| compound | system | theory | mean net atomic charge (Bader) of added I with 2 Al neighbours [e] | average I–Al bond length of added I bonded to 2 Al [Å] |
|---|---|---|---|---|
| I-covered Al(110) at a coverage of 6.7 I atoms/nm², starting from the clean surface | surface area of 0.90 nm² per cell | r²SCAN+rVV10 | -0.72 | 2.731 |